First-principles data

Formula; Space group; Case; Method; Remark; Direct multiphonon capture cross-section at 300 K (hole capture at charge +2) [cm²]
anatase TiO2; I41/amd; N on O's site, net spin 2 μB at charge +3 and 1 μB at charge +2, in a metastable form at charge +2; r2SCAN + one-dimensional multiphonon theory with HSE06 coupling; "one charge is never the lowest (negative U); the host also self-traps holes; from an extrapolated curve; such values missed their lab check badly, and real capture can be far faster"; 8e-17